{"formula": "methylated amorphous SiO2 with 2.8 × 10¹⁴ Si-CH3/cm² and 1.4 × 10¹⁴ OH/cm² (SiOCH model)", "case": "reaction [C2H3O2]* + Hf(NMe2)4 → NMe2* + [C2H3O2]Hf(NMe2)3 (Hf(NMe2)4 = tetrakis(dimethylamido)hafnium) at a full inhibitor layer of acetic acid (bound by AcOH + OH* → C2H3O2* + H2O; 0.7 per nm²), 1.45 nm² slab cell, gas phase at 10 Pa", "xc": "transition-state theory on optB88-vdW//r²SCAN+rVV10", "remark": "not checked against measurements; a higher saddle may lie on the way; an unconfirmed saddle; one patch of a glass that a learned potential made; the by-product is still bonded; the slab may have a lower form; with estimated vibrations", "log10 of the net rate per site in s⁻¹, ignoring competing reactions (150 °C)": -8.0, "log10 of the net rate per site in s⁻¹, ignoring competing reactions (250 °C)": -7.5, "log10 of the net rate per site in s⁻¹, ignoring competing reactions (350 °C)": -7.1}
{"formula": "NH2/NH-terminated amorphous Si3N4 (4.3 NH2/nm², 4.3 NH/nm²)", "case": "reaction N-H* + Ru(PhEt)(Et-chd) → N-Ru(Et-chd)(PhEt·H)* (Ru(PhEt)(Et-chd) = (1-ethyl-1,4-cyclohexadiene)(ethylbenzene)ruthenium), 1.16 nm² slab cell, gas phase at 10 Pa", "xc": "transition-state theory on r²SCAN+rVV10", "remark": "this method missed its lab check on sticking probabilities; a lower path may exist; crowded by its periodic images; its edge-sharing tetrahedra may be unusually reactive; one patch of a glass that a learned potential made; the adsorbed and transition states count from slightly different forms of the surface; the product can fall back, so it assumes a further step that takes 1 s; the reference surface relaxed to a lower form; the slab has a lower form; with estimated vibrations", "log10 of the net rate per site in s⁻¹, ignoring competing reactions (150 °C)": -17.8, "log10 of the net rate per site in s⁻¹, ignoring competing reactions (250 °C)": -17.4, "log10 of the net rate per site in s⁻¹, ignoring competing reactions (350 °C)": -17.1, "log10 of the net rate per site in s⁻¹, ignoring competing reactions (450 °C)": -16.9}
{"formula": "bare Ru(0001)", "case": "reaction [C4H8S]H* + RuO4 → [C4H8S]ORuO2(OH)* at a full inhibitor layer of butanethiol (bound by BuSH → C4H9S* + ½ H2; 5.7 per nm²), 1.57 nm² cell, gas at 10 Pa", "xc": "transition-state theory on r²SCAN+rVV10", "remark": "not checked against measurements; each molecule is taken to wait as the bound ion; the adsorbed precursor is ionized, so this holds only at about one per cell; with estimated vibrations", "log10 of the net rate per site in s⁻¹, ignoring competing reactions (150 °C)": -4.5, "log10 of the net rate per site in s⁻¹, ignoring competing reactions (250 °C)": -2.0, "log10 of the net rate per site in s⁻¹, ignoring competing reactions (350 °C)": -1.6}